Task: estimate the result of a collision-limit estimate on ωB97M-V//PBE0-D3(BJ) for the gas-phase reaction Y(C5Me5)3 → Y(C5Me5)2 + C5Me5 (remark: not checked against measurements).
Answer: upper bound on log10(k∞/s⁻¹) at 300 °C 1.7

Task: estimate the r2SCAN result for cleavage fracture on a (100) plane decorated with As_Cu substitutional defects in cubic Cu (space group #225) (arsenic sheet concentration 3.92/nm², equivalent to 1 in every 4 primitive planar cells, neutral supercell, split at an interlayer distance of 1.79 Å).
Answer: energy per unit area to pull the two half-crystals rigidly apart by 0.25 Å 0.223 J/m², energy per unit area to pull the two half-crystals rigidly apart by 0.45 Å 0.564 J/m², energy per unit area to pull the two half-crystals rigidly apart by 0.54 Å 0.732 J/m², energy per unit area to pull the two half-crystals rigidly apart by 0.65 Å 0.937 J/m², energy per unit area to pull the two half-crystals rigidly apart by 0.9 Å 1.371 J/m² and energy per unit area to pull the two half-crystals rigidly apart by 1.4 Å 2.012 J/m²

Q: What does HSE06 on r2SCAN geometries give for an O atom (bonded to 2 In and 2 Ga; 3.54 Å from the defect) at an O vacancy with one H 2.7 Å away (charge -1; as H on metal; the missing O was bonded to 1 In and 2 Ga; the metals nearest to the vacant site are Ga at 0.8 Å, In at 2.3 Å, Ga at 2.8 Å, Ga at 3.2 Å and Ga at 3.5 Å) in non-crystalline In-Ga oxide of metal composition In:Ga = 1:2 (remark: such values missed their lab check; a learned potential made the glass; metals trap two of the electrons, and in HSE06 such forms are almost never as stable as charge +1)?
A: The ¹⁷O quadrupolar coupling constant C_Q is -2.41 MHz.

Q: What does optB88-vdW//rev-vdW-DF2 give for HCOOH* → COOH* + H* on Mo(321) precovered with 7.2 Cl/nm² (lateral cell area: 1.11 nm²) (remark: the same calculation in rev-vdW-DF2 missed its lab check on clean surfaces' barriers; the barrier may be too high, as the path starts above the reactants' lowest state; any barrier to entering the layer is left out)?
A: The apparent activation energy relative to the gas-phase reactant is -0.39 eV.